Calculated properties

RPBE ΔSCF on r2SCAN+rVV10 geometries gives a surface Ir atom (bonded to H and 9 Ir; level with the adsorbate-free surface's top heavy atom; one of 4 alike) beside reacted SiH3(NiPr2) (split into C6H14NSi (on Ir) and 3 × H (on Ir)) on bare Ir(111) (coverage 0.98 per nm²) (remark: its lab check passed, but had no case like this; other products may be lower) a binding energy of the Ir 4f7/2 photoemission line (zero at the Fermi level, calibrated using one measured line) of 60.37 eV and a binding energy offset of the iridium 4f7/2 photoemission peak from the substrate's own peak of -0.44 eV.

RPBE//r2SCAN+rVV10 predicts that the reaction SiH2Cl2(g) → SiHCl2* + H* (dissociative adsorption; SiHCl2 goes to the Si atom and H to the Ge atom) at the two atoms of one dimer (bare Si and bare Ge) on clean Si0.5Ge0.5(001)-(2×1) at the in-plane lattice constant of Si (−2.0% strain) (surface supercell of 2.36 nm²) (remark: not checked against measurements; one random arrangement of the alloy) has an E_ads before reaction (negative = bound) of 0.12 eV and a reaction energy ΔE, separated reactants → product of -1.20 eV.

PBEsol predicts that silicon-alloyed rutile TiO2 containing 1 Si in place of Ti per 8 formula units ((001) epilayer with 0% biaxial strain, sp. gr. C2/m) (remark: not checked against measurements) has a strain energy with respect to the stress-free structure of 0.0 meV per formula unit and a ⟨σ_∥⟩ (tension positive) of 0.0 GPa.

r²SCAN predicts that the Va_Si-Sb_Si associate in 4H-silicon carbide (most stable configuration on the diffusion path) (remark: a rival form or path lies close; not checked against measurements) has a relaxation volume for q = -2, E_F at the VBM of 12.0 Å3 and a relaxation volume for q = -2, E_F at the CBM of 11.3 Å3.

ωB97M-V//ωB97X-D3(BJ) predicts that the gas-phase dissociation TaO(OMe)2⁺ → Ta(OMe)2 + O⁺ (remark: not checked against measurements; a ground state's spin is unsure) has an E_diss at 0 K of 14.02 eV.

r2SCAN on HSE06 geometries gives Ca_In in bixbyite indium(III) oxide (charge 0, spin 1/2, on the In site with 6 O at a mean 2.18 Å, about C1 symmetry, nucleus: O with 4 In at 2.12 to 2.25 Å, 2.71 Å from the atom with the most spin) (remark: a lower, rearranged state exists) a ¹⁷O nuclear quadrupole coupling e²Qq/h of -2.52 MHz and a ∫(ρ↑ − ρ↓) dV over the atom's Voronoi cell of 0.106 electrons.

PBEsol gives the band of the umbrella of CH3 bonded to Si (2 modes per cell) at the reacting site after the step O-H* + SiMe3Cl → O-SiMe2Cl* + CH4 on α-cristobalite SiO2(101) with 4.9 single silanols per nm² (1.6 nm² cell) (remark: not checked against measurements; the product may have lower forms; rough, from few k-points) an integrated IR absorption intensity per cell, summed over both in-plane polarisations of 64 km/mol.

PW6B95-D3(BJ)//ωB97X-D3(BJ) (ωB97X-V for some structures) predicts that an intermediate of the gas-phase oxidative addition MoCp(CO)(NO) + CH4 → MoH(CH3)Cp(CO)(NO) (total spin 0, having both the existing and the new bonds) (remark: not checked against measurements) has an enthalpy at 298 K with respect to the infinitely separated reactants of -43.3 kJ mol⁻¹.

RPBE + transition-state theory with r2SCAN vibrations predicts that Al3 Ni5 (space group Cmmm, #65) (ideal stoichiometry, b axis longer than a axis) (remark: the same calculation in r2SCAN missed its lab check on diffusion in compounds; a lower path may exist) has a -d ln D/d(1/k_BT) at 300 °C, D being the net-transport (not tracer) diffusivity of Ni along b of 2.14 eV, a log₁₀ of the b-axis Ni diffusivity for net mass transport (not the tracer diffusivity) in cm²/s at 100 °C of -30.5, a log₁₀ of the b-axis Ni diffusivity for net mass transport (not the tracer diffusivity) in cm²/s at 300 °C of -20.4 and a log₁₀ of the b-axis Ni diffusivity for net mass transport (not the tracer diffusivity) in cm²/s at 400 °C of -17.6.

LAK on r2SCAN geometries predicts that an O atom (bonded to 2 In and 2 Zn; 2.95 Å from the defect) at an O vacancy (charge 0; the missing O was bonded to 2 In and 1 Ga; nearest metals Ga at 1.1 Å, In at 2.0 Å, In at 3.0 Å, Zn at 3.2 Å and In at 3.6 Å) in amorphous InGaZnO4 (cooled at 270 K/ps) (remark: such values missed their lab check; a learned potential made the glass; includes a lasting rearrangement of the glass) has a ¹⁷O quadrupole coupling C_Q (eQV_zz/h) of 1.94 MHz.

ωB97M-V//ωB97X-D3(BJ) gives gaseous HfI(NMe2)2 (name: bis(dimethylamido)iodohafnium) a Hf(5d) character of the hole left by vertical ionisation of 63 %, a Hf(6s) character of the hole left by vertical ionisation of 30 %, a weight of the vertical-ionisation hole orbital outside the span of the occupied free-atom shells of 5 % and a √⟨r²⟩ of the orbital emptied upon vertical ionization of 1.7 Å.

r2SCAN-D4//ωB97X-D3(BJ) gives the reaction ClF2(g) + e⁻ → ClF⁻(g) + F(g) (remark: not checked against measurements) a thermochemical threshold at 0 K of -1.38 eV.

r2SCAN with HSE06 band edges gives La on Ce's site in ceria (CeO2) (space group Fm-3m) (with the pure elements as reservoirs) (remark: not checked against measurements) a defect formation energy at mid-gap of 1.68 eV and a favoured charge state with the Fermi energy at the middle of the band gap of -1 e.

HSE06 predicts that the H_i-H_i associate in zirconium silicate (space group I41/amd, #141) (most stable geometry for each charge state) (remark: the pair may not be bound; not checked against measurements) has a minimum eigenvalue of the elastic dipole tensor P(q = -2), electron chemical potential at the VBM (positive for a defect that expands the host) of 5.0 eV, a median eigenvalue of P_ij for q = -2 and E_F = E_v (positive = lattice expansion) of 11.2 eV and a highest principal component of the elastic dipole tensor, P_max (charge state -2, Fermi level at the valence band maximum, positive for expansion of the host) of 14.8 eV.

ωB97X-D3(BJ) predicts that gaseous SiCpCl (name: chloro(cyclopentadienyl)silicon) has a Hirshfeld charge q(Si) of 0.23 e, a Cp ligand charge (Hirshfeld) of -0.03 e and a Hirshfeld charge q(Cl) of -0.20 e.

ωB97X-D3(BJ) gives gaseous GeMe2(OMe)⁻ (singlet, anion of: methoxodimethylgermanium) a Hirshfeld charge q(Ge) of -0.05 e, a least positive methyl ligand charge (Hirshfeld) of -0.28 e, a most positive Hirshfeld partial charge among the CH3 ligands of -0.27 e and a sum of Hirshfeld atomic charges over the OCH3 ligand of -0.40 e.

r2SCAN-D4//ωB97X-D3(BJ) gives the abstraction reaction BBr3 + SiH3 → BBr2 + SiH3Br in the gas phase (remark: the same calculation in ωB97M-V missed its lab check on activation energies; the saddle lies below the separated products) a ΔH‡(298 K) relative to separated reactants on the doublet surface of 14.6 kJ mol⁻¹.

PBEsol predicts that H at the Σ5 (310)[001] symmetric tilt grain boundary in bcc Mo (one solute atom per 0.78 nm²) (remark: the same calculation in r2SCAN missed its lab check) has a solute trapping energy at the most stable trap site relative to an interstitial site in bulk Mo, negative if trapped of -0.85 eV.

harmonic transition-state theory on rev-vdW-DF2 gives the reaction CHC* + O* → C2* + OH* on Ru(10-11) (remark: this method missed its lab check on barriers) a log10 of the forward rate constant in s⁻¹ at 200 °C, per site at unit coverages of -2.8, a log10 of the forward rate constant in s⁻¹ at 300 °C, per site at unit coverages of -0.1, a log10 of the forward rate constant in s⁻¹ at 400 °C, per site at unit coverages of 1.9 and a log10 of the reverse rate constant in s⁻¹ at 300 °C, per site at unit coverages of 8.4.

ωB97M-V/C-PCM//B3LYP-D4 predicts that the aqueous reaction Si(NH2)3-NHSiH3 + HF + H3PO4 (Si–N cleavage, silicon nitride cluster model) (associative mechanism, 3 additional explicit waters, preformed etchant complex at 1 mol/L) (remark: this method missed its lab check) has a ΔG(TS5) vs. separated reactants (H transfer, 25 °C) of -85.1 kJ mol⁻¹, a free energy of intermediate 5 (adduct) at 25 °C with respect to the separated reactants of -95.5 kJ mol⁻¹, a ΔG(TS6, Si–N cleavage) vs. separated reactants at 25 °C of -54.8 kJ mol⁻¹ and a ΔG of the product complex vs. separated reactants (25 °C) of -116.6 kJ mol⁻¹.

r2SCAN+rVV10 gives one H2O molecule in glassy Sc2O3 (energetically preferred site in one glass model, centered 1.94 Å from the nearest atom of the unperturbed network, closest approach H–O at 1.34 Å, guest at rest) (remark: a learned potential made the glass; for the intact gas, which may also react with the glass) a 7th highest harmonic frequency from the guest-only partial Hessian of 480 cm^-1, a 8th highest harmonic frequency from the guest-only partial Hessian of 340 cm^-1 and a 9th highest harmonic frequency from the guest-only partial Hessian of 230 cm^-1.

B2GP-PLYP-D3(BJ)//ωB97X-D3(BJ) gives the gas-phase electron-impact dissociative ionization SnH2(C2H4) + e⁻ → H⁺ + SnH(C2H4) + 2e⁻ (remark: not checked against measurements) a thermochemical threshold at 0 K of 16.09 eV.

optB88-vdW//PBE0-D3(BJ) gives the gas-phase reaction SiBr(CH3)3 → Si(CH3)3 + Br (remark: not checked against measurements) a 298 K enthalpy of reaction of 404.0 kJ mol⁻¹.

HSE06+rVV10 on r2SCAN+rVV10 geometries gives single Re atom on a pristine 2D InSe sheet, one monolayer thick and freestanding (as-landed position, N_sheet = 64 with PBC) (remark: the spin state depends on the k-mesh) an E_HOMO vs. vacuum level on the side with the atom of -4.28 eV and an E_LUMO − E_vac (atom side) of -3.90 eV.

r2SCAN+rVV10//rev-vdW-DF2 gives the reaction Al(CH3)3Br* + TaBr4* → Al(CH3)2Br* + Ta(CH3)Br4* on the Al-terminated Al3Ta(110) surface (remark: the same calculation in rev-vdW-DF2 missed its lab check; only an estimate, as no saddle converged; further bonds break past the saddle) an activation energy E_a (reference: reactants adsorbed separately) of 1.88 eV.

PW6B95-D3(BJ)//ωB97X-D3(BJ) gives the gas-phase reaction HfCp2Cl2 + cyclo[NHSiH2NHSiH2] → Hf(cyclo[NSiH2NHSiH2])CpCl2 + CpH (second reactant: a molecular model of a silazane ring of two Si; surface modeled: silicon nitride) (remark: not checked against measurements; a structure keeps a stray imaginary mode) a H(products) − H(reactants) at 298 K of 51.1 kJ mol⁻¹.

PBE0-D3(BJ)/SMD//B3LYP-D4 predicts that the aqueous cleavage of the Si-O bond of Si(OSiH3)(OH)2-OSiH3 (a cluster model of SiO2) by F⁻ with NH4⁺ (3 further explicit waters, etchant at 1 mol/L, its parts already together, associative path) (remark: this method missed its lab check) has a Gibbs free energy of association of the separated reactants into the reactant complex at 25 °C of 7.6 kJ mol⁻¹, a ΔG‡(TS1) vs. separated reactants (Si–F formation, 25 °C) of 41.7 kJ mol⁻¹, a Gibbs free energy change for forming the intermediate adduct from the separated reactants at 25 °C of 28.2 kJ mol⁻¹, a ΔG(isolated reactants → transition state 2) for cleavage of the Si–O bond at 25 °C of 65.0 kJ mol⁻¹ and a ΔG of the product complex vs. separated reactants (25 °C) of 23.4 kJ mol⁻¹.

r2SCAN-D4//ωB97X-D3(BJ) gives the gas-phase dissociative ionization e⁻ + BMeCl → BMe⁺ + Cl + 2 e⁻ (remark: not checked against measurements) a thermochemical threshold at 0 K of 12.87 eV.

r²SCAN gives As_i in calcium fluoride (space group Fm-3m, #225) (remark: a lower state may be missing; the spin is unsure) a number of singly occupied orbitals in the -2 charge state of 1 and a number of singly occupied orbitals in the -3 charge state of 0.0.

r2SCAN+rVV10 gives t-ZrO2:B (P42/nmc) with 12.5% B on the cation sublattice and 3.12% charge-compensating V_O on the O sublattice (fully relaxed Zr28B4O62 supercell, one special quasi-random structure) (remark: the tetragonal cell is distorted, and is tetragonal only on average) a cell volume normalised by the number of cation sites of 33.15 Å3.

r2SCAN+rVV10 predicts that Zr_Mo in 3R-molybdenum disulphide (remark: the spin is unsure) has a number of singly occupied orbitals in the -1 charge state of 1, a number of singly occupied orbitals in the -2 charge state of 0.0 and a μ_Zr in the PAW sphere at defect charge state q = -1 of 0.07 μB.

r2SCAN with HSE06 band edges gives In_Ga in ordered Ga0.125Al0.875N (space group Cm, #8) (ordered alloy, at the chemical-potential limit that minimizes the defect formation energy, μ_In = 0 eV and μ_Ga = -0.27 eV referenced to the elements) (remark: not checked against measurements) a formation energy at the VBM for charge state 0 of 1.48 eV, a formation energy at the VBM for charge state -1 of 7.32 eV, a formation energy at the VBM for charge state -2 of 12.62 eV and a defect formation energy at mid-gap of 1.48 eV.